First-principles data

Task: estimate the DFT-PBE result for Bi substituting for Ta in a sheet of TaMoSe4 (16.7% Bi).
Answer: work function φ 5.31 eV